First-principles data

Q: What does HSE06 (partly with r2SCAN force constants) + T-matrix and Boltzmann transport give for Cr substituting for Hf in baddeleyite-type hafnium oxide (RTA at 300 K, q = -1, S = 3/2, n_def = 1×10²⁰ cm⁻³, without phonon–carrier scattering) (remark: the same calculation in r2SCAN missed its lab check on dopants that give free carriers; the defect's scattering is probably a little low; leaves out scattering by the defect's spin or reorientation; the host's anharmonic force constants fit less well than usual)?
A: The phonon frequency (below which 50% of the heat is carried) is 2.2 THz and the phonon mean free path (below which 50% of the heat is carried) is 43 nm.

Task: estimate the HSE06 (partly with r2SCAN force constants) + T-matrix and Boltzmann transport result for Si on Zn's site in ZnTe (space group F-43m) (neutral, Si relaxed off the site, like an interstitial beside a vacancy, 1e20 defects/cm³, 300 K, relaxation-time approximation) (remark: the same calculation in r2SCAN missed its lab check).
Answer: phonon frequency (below which 50% of the heat is carried) 0.88 THz and phonon mean free path (below which 50% of the heat is carried) 340 nm

Task: estimate the r2SCAN + T-matrix and Boltzmann transport result for V_Sb in aluminum antimonide (+1 charge state, 1 × 10²⁰ defects per cm³, at 300 K within the relaxation time approximation, excluding scattering by free carriers) (remark: this method missed its lab check on dopants that give free carriers; the defect's scattering is probably a little low; a lower structure may have been missed; this charge state may not be the stable one).
Answer: phonon frequency (below which 50% of the heat is carried) 0.82 THz and phonon mean free path (below which 50% of the heat is carried) 490 nm

Q: What does HSE06 (partly with r2SCAN force constants) + T-matrix and Boltzmann transport give for Rh substituting for In in indium gallium zinc oxide (space group R3m, No. 160) (ordered structure, neutral defects at 1 × 10²⁰ cm⁻³, 300 K, RTA) (remark: the same calculation in r2SCAN missed its lab check; the real, disordered material conducts heat much less well)?
A: The phonon frequency (below which 50% of the heat is carried) is 1.8 THz and the phonon mean free path (below which 50% of the heat is carried) is 170 nm.

Q: What does PBEsol (partly with r2SCAN force constants) + T-matrix and Boltzmann transport give for an interstitial Co atom in 4H-silicon carbide (space group P63mc, No. 186) (4H stacking, charge +1, 2 unpaired electrons, free carriers not scattering phonons, defect concentration 1×10²⁰ /cm³, 300 K, relaxation-time approximation to the Boltzmann equation) (remark: the same calculation in r2SCAN missed its lab check on dopants that give free carriers; the defect's scattering is probably a little low; leaves out scattering by the defect's spin or reorientation)?
A: The phonon frequency (below which 50% of the heat is carried) is 2.6 THz and the phonon mean free path (below which 50% of the heat is carried) is 1200 nm.

Task: estimate the HSE06 (partly with r2SCAN force constants) + T-matrix and Boltzmann transport result for I on Si's site in diamond cubic Si (space group Fd-3m) (charge +2, 1 unpaired electron, no free-carrier scattering, 1e20 defects/cm³, 300 K, relaxation-time approximation) (remark: the same calculation in r2SCAN missed its lab check on dopants that give free carriers; leaves out scattering by the defect's spin or reorientation; from a small supercell, whose images affect the defect strongly).
Answer: phonon frequency (below which 50% of the heat is carried) 1.4 THz and phonon mean free path (below which 50% of the heat is carried) 760 nm

Task: estimate the PBEsol (partly with r2SCAN force constants) + T-matrix and Boltzmann transport result for Mo substituting for In in indium arsenide (RTA at 300 K, q = +1, S = 2/2, n_def = 1×10²⁰ cm⁻³, without phonon–carrier scattering) (remark: the same calculation in r2SCAN missed its lab check on dopants that give free carriers; the defect's scattering is probably a little low; leaves out scattering by the defect's spin or reorientation; the host's gap nearly or wholly closes in this functional).
Answer: phonon frequency (below which 50% of the heat is carried) 0.92 THz and phonon mean free path (below which 50% of the heat is carried) 340 nm

Task: estimate the HSE06 (partly with r2SCAN force constants) + T-matrix and Boltzmann transport result for Cl substituting for O in corundum-type gallium oxide (+1 charge state, 1 × 10²⁰ defects per cm³, at 300 K within the relaxation time approximation, excluding scattering by free carriers) (remark: the same calculation in r2SCAN missed its lab check on dopants that give free carriers; the defect's scattering is probably a little low).
Answer: phonon frequency (below which 50% of the heat is carried) 2.5 THz and phonon mean free path (below which 50% of the heat is carried) 58 nm

Q: What does r2SCAN + T-matrix and Boltzmann transport give for interstitial F in α-Al2O3 (space group R-3c) (charge +1, no free-carrier scattering, 1e20 defects/cm³, 300 K, relaxation-time approximation) (remark: this method missed its lab check on dopants that give free carriers; the defect's scattering is probably a little low; may not be converged in the phonon mesh)?
A: The phonon frequency (below which 50% of the heat is carried) is 4.5 THz and the phonon mean free path (below which 50% of the heat is carried) is 43 nm.

Q: What does HSE06 (partly with r2SCAN force constants) + T-matrix and Boltzmann transport give for an interstitial Co atom in zincblende boron phosphide (RTA at 300 K, q = +1, S = 2/2, n_def = 1×10²⁰ cm⁻³, without phonon–carrier scattering) (remark: the same calculation in r2SCAN missed its lab check on dopants that give free carriers; leaves out scattering by the defect's spin or reorientation; from a small supercell, whose images affect the defect strongly)?
A: The phonon frequency (below which 50% of the heat is carried) is 3.4 THz and the phonon mean free path (below which 50% of the heat is carried) is 570 nm.